DFT results

When the (001) surface of IrCoSi2 in P21 (9.3 Å film) is calculated with PET-OMat-S+D3(BJ) (machine-learned potential), the surface energy γ is 2.2 J/m². We ran DFT (PBE) on a (110) slab of intermetallic RuCuAl₂ in Cmme, orthorhombic (6.5 Å thick film) and found that its average nearest-neighbor distance is 2.522 angstrom, its film thickness (nucleus to nucleus) is 4.507 angstrom and its minimum atomic pair distance r_min is 2.497 angstrom. We ran DFT (PBEsol) on Ag2Nb2N3F3 in C2 and found that its volume is 13 Å^3/atom. We ran LDA (VWN) on a nanosheet of TiPtSTe₃ in Pm, monoclinic (thickness 1 layer) and found that its electronic density of states near the Fermi level (within about 0.2 eV) is 0.280 states/eV per atom. When indium scandium gallium oxide (InSc₂GaO₆) in R3, rhombohedral is calculated with DFT (PBEsol), the C44 is 73.28 GPa, the highest Γ-point phonon frequency of the simulation cell is 634.0 cm^-1, the mixing enthalpy with respect to R3 InGa₃O₆ and R3 InSc₃O₆ is 20.89 meV per atom, the Poisson's ratio νH in the Hill approximation is 0.324, the vL (polycrystal) is 7.258 km s⁻¹ and the polycrystalline transverse sound velocity is 3.704 km s⁻¹. When a (112̄0) slab of anti-CdCl2-type Cs₂O in R3̄m, rhombohedral (14.4 Å thick film) is calculated with TPSS, the electron affinity (EA) is 1.1 eV. Experiment gives Cs2O (R-3m) an electron affinity of 0.6 eV. When the (11-20) surface of AlBNSb in R3m (6.8 Å film) is calculated with DFT (PBEsol), the average nearest-neighbor distance is 1.774 angstrom, the film thickness (nucleus to nucleus) is 6.218 angstrom and the minimum atomic pair distance r_min is 1.421 angstrom. When a (101) slab of potassium iron arsenide (KFe₂As₂) in I4/mmm, tetragonal (7.2 Å thick film) is calculated with DFT (PBEsol) (remark: doubtful: it includes the strain energy of another functional's geometry), the surface energy γ is 1.0 J/m². When substitutional nitrogen on the sulfur site (site 1 of 3) in Sn₂S₃Se in P3m1, trigonal (1-in-12 replacement) is calculated with optB88-vdW, the total spin moment per cell is 0.976 Bohr magnetons and the largest single-site spin moment (m_max) is 0.647 Bohr magnetons. When the (100) surface of Pt2GaSb in Pmn21 (5.7 Å film) is calculated with DFT (PBEsol), the electron work function is 4.8 eV. We ran DFT (LDA) on the (110) surface of InN in F-43m (5.4 Å film) and found that its electron affinity (EA) is 4.9 eV. Experimentally, InN (P63mc) has an electron affinity of 5.8 eV (approximate). When a (112̄0) slab of PtSeTe in P3m1, trigonal (9.8 Å thick film) is calculated with DFT (PBE), the electron work function is 5.0 eV.